CH2C(C)CH2O* → CH2C(C)CHO* + H* on Ru(10-15) by rev-vdW-DF2 → d_TS(C-H), breaking bond 1.45 angstrom, transition-state imaginary-mode wavenumber with immobile slab atoms, sign dropped 926 cm^-1, q_ads(TS), net Bader charge -1.19 e, ZPE correction to the forward barrier -0.22 eV